Simulation summary

PBEsol predicts that the band of the twist of NH2 bonded to two Si (mixed with the Mo-N stretch of N bonded to Mo and Si; Si-N stretch of N bonded to Mo and Si; the lower in wavenumber of 2 such; one mode per cell) at the reacting site after the step N-MoF5* + N2H4 → N-MoF4(NHNH2)* + HF (earlier: MoF6 binds at N-H and loses F as HF; one surface proton had also moved) on β-Si3N4(0001) with 6.0 NH2 and 6.0 NH per nm² (1.5 nm² cell) (remark: not checked against measurements; the product may have lower forms) has an absolute IR intensity A per cell (E-field perpendicular to the surface) of 180 km/mol.
r2SCAN+rVV10 gives the band of the antisymmetric deformation of CH3 bonded to N (mixed with the antisymmetric deformation of CH3 bonded to C; scissor of CH2 bonded to C and N; 7 modes per cell) at the reacting site after the step O-H* + Hf(NEtMe)4 → O-Hf(NEtMe)3* + HNEtMe on α-cristobalite SiO2(101) with 4.9 single silanols per nm² (1.6 nm² cell) (remark: not checked against measurements; the product may have lower forms) an absolute IR intensity A per cell (E-field perpendicular to the surface) of 9.9 km/mol.
PBEsol predicts that the band of the rock of SiH2 bonded to Cl and Si (mixed with the motion of the slab's own bonds; one mode per cell) at the reacting site after the step SiH3Cl(g) → SiH2Cl* + H* (at the two atoms of one dimer (bare Si and bare Si)) on clean Si(001)-2×1 (2.4 nm² cell) (remark: not checked against measurements; the product may have lower forms; rough, from few k-points) has an IR band intensity per simulation cell (sum over both field directions parallel to the surface) of 10 km/mol.
rev-vdW-DF2 gives the band of the bend of OH bonded to two Al (the highest in wavenumber of 3 such; 5 modes per cell) at the reacting site before the step O-H* + MoF6 → O-MoF5* + HF on hydroxylated α-Al₂O₃(0001) slab bearing 15.3 bridging OH per square nanometer of surface (supercell cross-section 1.4 nm²) (remark: not checked against measurements) an absolute IR intensity A per cell (E-field perpendicular to the surface) of 31 km/mol.
rev-vdW-DF2 predicts that the band of the bend of OH bonded to Hf (one mode per cell) at the reacting site before the step (O)2HfCl2* + H2O → (O)2HfCl(OH)* + HCl (earlier: HfCl4 binds at O-H and loses Cl as HCl, then the grafted group loses Cl as HCl to another O-H) on hydroxylated (1̄11)-oriented monoclinic HfO₂ surface with 2.3 × 10¹⁴ terminal and 2.3 × 10¹⁴ bridging OH per cm² (supercell cross-section 1.3 nm²) (remark: not checked against measurements) has an absolute IR intensity A per cell (E-field perpendicular to the surface) of 4.3 km/mol.
PBEsol gives the band of the bend of GeH bonded to Ge and two Si (mixed with the bend of GeH bonded to three Si; 2 modes per cell) at the reacting site before the step Si-H* + MoO2Cl2 → Si-MoO2Cl* + HCl on Si0.5Ge0.5(100)-(2×1), with one H on each dimer atom (1.2 nm² cell) (remark: not checked against measurements; one random arrangement of the alloy) an absolute IR intensity A per cell (E-field perpendicular to the surface) of 0.0 km/mol.
r2SCAN+rVV10 predicts that the band of the antisymmetric deformation of GeH3 bonded to Ge (2 modes per cell) at the reacting site after the step GeH4(g) → GeH3* + H* (at two bonded surface atoms (bare Ge and bare Ge)) on otherwise H-covered Ge(110) (1.4 nm² cell) (remark: not checked against measurements; this method's intensities are noisy on Si and Ge, and weak ones by twofold or more; the product may have lower forms) has an absolute IR intensity A per cell (E-field perpendicular to the surface) of 3.5 km/mol.
PBEsol predicts that the band of the N-H stretch of NH bonded to three Ga (one mode per cell) at the reacting site after the step H2O(g) → OH* + H* (at two bonded surface atoms (bare Ga and bare N)) on clean GaN(10-10) (1.3 nm² cell) (remark: not checked against measurements; the product may have lower forms) has an absolute IR intensity A per cell (E-field perpendicular to the surface) of 6.0 km/mol.
PBEsol gives the band of the antisymmetric C-H stretch of CH3 bonded to N (the lower in wavenumber of 2 such; one mode per cell) at the reacting site after the step N-H* + Hf(NEtMe)4 → N-Hf(NEtMe)3* + HNEtMe on NH₂/H-terminated AlN(101̄0) (one NH₂ on each surface Al, one H on each surface N) (supercell cross-section 0.9 nm²) (remark: not checked against measurements; the product may have lower forms; rough, from few k-points) an IR band intensity per simulation cell (sum over both field directions parallel to the surface) of 43 km/mol.
PBEsol gives the band of the symmetric N-H stretch of NH2 bonded to Si (2 modes per cell) on amorphous Si2N2O with 1.7 NH2, 3.4 OH and 3.4 NH per nm² (1.2 nm² cell) (remark: not checked against measurements; one small patch, and a learned potential made the glass; rough, from few k-points) an IR band intensity per simulation cell (sum over both field directions parallel to the surface) of 140 km/mol.
PBEsol gives the band of the bend of OH bonded to Ta (mixed with the Ta-O stretch of OH bonded to Ta; the 3rd highest in wavenumber of 3 such; one mode per cell) on amorphous Ta₂O₅ with 4.7 OH/nm² (supercell cross-section 1.3 nm²) (remark: not checked against measurements; one small patch, and a learned potential made the glass; less sure, as it couples to atoms that were held; rough, from few k-points) an IR band intensity per simulation cell (sum over both field directions parallel to the surface) of 310 km/mol.